Computed values

According to r²SCAN molecular dynamics, one impact of a neutral 25 eV Ne atom on Si(100)-(2×1) surface with all dimers doubly occupied by F (one per dimer atom) (θ_i = 0°, b = 1.31 Å from Si at −2.5 Å and 0.63 Å from Si at −3.9 Å relative to the top, T_slab = 0 K, depth positive below the host's top atom and negative above) (remark: one trajectory, not a mean) has a depth of the projectile at t = 26.3 fs of 0.46 angstrom, a depth of the projectile at t = 30.7 fs of 1.11 angstrom, a depth of the projectile at t = 45.9 fs of 2.77 angstrom, a depth of the projectile at t = 69.8 fs of 2.49 angstrom, a depth of the projectile at t = 214.7 fs of 3.55 angstrom and a depth of the projectile at t = 343.7 fs of 3.03 angstrom.
According to r²SCAN molecular dynamics, one impact of a neutral 5 eV H atom on structurally reorganized variant of NH2- and NH-bearing amorphous Si3N4 (normal incidence, aimed 0.1 Å from the highest Si atom, on a line passing 0.60 Å from H 0.7 Å above the top and 0.66 Å from N at the top, slab at 0 K, depth measured below the host's highest atom, negative above it) (remark: one trajectory, not a mean; a learned potential made the glass) has a depth of the projectile at t = 0.3 fs of -3.49 angstrom, a depth of the projectile at t = 2.3 fs of -2.86 angstrom, a depth of the projectile at t = 4.4 fs of -2.23 angstrom, a depth of the projectile at t = 6.4 fs of -1.61 angstrom, a depth of the projectile at t = 8.5 fs of -1.08 angstrom and a depth of the projectile at t = 8.9 fs of -1.00 angstrom.
According to r²SCAN molecular dynamics, one impact of a neutral 25 eV Xe atom on Si0.5Ge0.5(100)-(2×1):Cl surface with one Cl bonded to each dimer atom (incident along the surface normal, on a trajectory passing 0.53 Å from the Cl atom 2.0 Å above the top and 1.22 Å from the Ge atom at the top, substrate at 0 K, depth measured down from the topmost host atom, negative above it) (remark: the slab is thin for this impact; one trajectory, not a mean) has a depth of the projectile at t = 97.4 fs of -2.51 angstrom, a depth of the projectile at t = 255.9 fs of -1.13 angstrom, a depth of the projectile at t = 423.9 fs of -1.73 angstrom, a depth of the projectile at t = 546.9 fs of -3.40 angstrom and a depth of the projectile at t = 693.9 fs of -5.81 angstrom.
According to r²SCAN molecular dynamics, one impact of a neutral 25 eV Ar atom on siloxane-bridged bare quartz SiO2(0001) (α phase) (incident along the normal, aimed at a point 0.1 Å from the highest Si atom, on a line that passes 1.57 Å from O at the top and 1.51 Å from O 0.1 Å below the top, slab at 0 K, depths below the host's highest atom, negative above it) (remark: one trajectory, not a mean) has a depth of the projectile at t = 1.2 fs of -3.12 angstrom, a depth of the projectile at t = 7.1 fs of -2.47 angstrom, a depth of the projectile at t = 13.1 fs of -1.82 angstrom, a depth of the projectile at t = 19.5 fs of -1.18 angstrom, a depth of the projectile at t = 24.4 fs of -0.83 angstrom and a depth of the projectile at t = 38.5 fs of -0.85 angstrom.
According to r²SCAN molecular dynamics, one impact of a neutral 25 eV H atom on 1L-WSe2 (normally incident, impact parameters 0.51 Å (Se, at the top) and 1.48 Å (W, 1.7 Å below the top), 0 K, depth zero at the highest host atom, positive inward, negative outward) (remark: the pseudopotentials make the closest collision's repulsion too low; one trajectory, not a mean) has a depth of the projectile at t = 6.2 fs of -0.28 angstrom, a depth of the projectile at t = 7.4 fs of -0.21 angstrom, a depth of the projectile at t = 7.7 fs of -0.24 angstrom, a depth of the projectile at t = 8.9 fs of -0.56 angstrom, a depth of the projectile at t = 10.8 fs of -1.24 angstrom and a depth of the projectile at t = 13.6 fs of -2.28 angstrom.